First-principles data

At the AM05 level, Cs2BaSrF6 in Fm-3m shows a mean clamped-ion dielectric constant of 2.221, an orientationally averaged refractive index in the long-wavelength limit of 1.490 and a birefringence (ne − no) of 0.000.